Computed values

According to MGGAC, KPrO2 in R-3m has a DOS within ~0.2 eV of EF of 1.592 states/eV per atom, an avg. Fermi velocity vF of 0.514 10⁵ m/s, a spin polarisation near the Fermi level of 100 % and a highest spin moment of any atom of 1.890 μ_B.
At the LDA level, a freestanding sheet of monoclinic HfSSe in Cm (thickness 1 layer) shows a computed bandgap energy of 0.67 eV.
According to r2SCAN-L, MoRh4 in I4/m has a computed bandgap energy of 0.00 eV.
According to r²SCAN, AuAg4Sn in Amm2 has a unit-cell edge length a of 4.741 Å, a b-axis length of 3.115 Å, a unit cell dimension c of 15.03 Å, a ρ_calc of 11.18 g/cc, an average nearest-neighbor distance of 2.895 Å and a minimum distance between any two atoms of 2.859 Å.
At the rVV10 level, A15 Mo3Al shows a DOS within ~0.4 eV of EF of 0.449 states/eV per atom.
According to LDA, cubic ordered FeIrMnAl0.25Ga0.75 in P-43m has a DOS within ~0.4 eV of EF of 1.128 states/eV per atom, a spin polarisation near the Fermi level of 15.54 % and a highest spin moment of any atom of 2.439 μ_B.
According to GGA-PBEsol, a tungsten substitutional on germanium in ilmenite-type magnesium metagermanate (sublattice concentration 1/8) has an energy of substitution of 1.50 eV.
At the r2SCAN+D3(BJ) level, a sheet of GeSeTe in C2/m (2 layers) shows a cleaving energy of 0.39 J/m^2.
At the r²SCAN level, a film with its surfaces parallel to the (0001) planes of Fe2Al intermetallic (~10 Å thick ({111} of the parent cubic lattice)) shows a vacuum work function of 4.01 eV.
At the r²SCAN level, the (001) surface plane of tetragonal TiTa intermetallic in P4/nmm (6.4 Å thin film) shows a vacuum work function of 3.26 eV.
At the HSE level, a neutral Ir vacancy (site 2 of 3) in V2Ru3Ir3 in Pm (32-atom cell, from the pure elements) (remark: doubtful: it includes the strain energy of another functional's geometry) shows a formation enthalpy of 3.61 eV.
At the r²SCAN level, a neutral Ir vacancy in MgIrZn2O6 in R3 (40-atom cell) shows an average outward displacement of the defect's nearest neighbors of 0.232 Å and a maximum atomic displacement in the host lattice of 0.571 Å.
According to HSE12+SOC, orthorhombic Cd2HgSe2Te (100) in Imm2 (11.0 Å thin film) has an EA of 4.12 eV.
At the r²SCAN level, monoclinic Sc2CoSiGe (010) in C2/m (5.9 Å thin film) shows a DOS within ~0.2 eV of EF of 0.811 states/eV per atom.
According to v2-sregTM, trigonal AlB3P2As2 (11-20) in P3m1 (6.7 Å thin film) has an IP of 5.29 eV.
At the HSE level, trigonal tantalum chromium carbide (Ta4Cr2C3) in P3m1 shows a DOS within ~0.4 eV of EF of 0.292 states/eV per atom.